First-principles data

| compound | space group | functional | states at the Fermi level [per eV per atom] |
|---|---|---|---|
| Cu3 Se2 Te2 Ti1 | Cmm2, orthorhombic | r²SCAN | 0.71 |